First-principles data

Formula, Symmetry, Case, Method, Remark, Result
SbCl5, P2_1/c, -, GW (G₀W₀@PBE), -, calculated band gap 3.82 eV
YCuO3, R-3c, -, DFT-PBEsol, -, density of states within about 0.2 eV of the Fermi level 0.251 states/eV per atom
Sr3MnO, Pm-3m, -, PET-OMat-S (machine-learned potential), without LO-TO splitting, highest zone-center phonon 181 cm-1
Pt4NiGa, Cmmm, spins ferromagnetic, DFT-PBEsol, -, volume 14.0 Å³/atom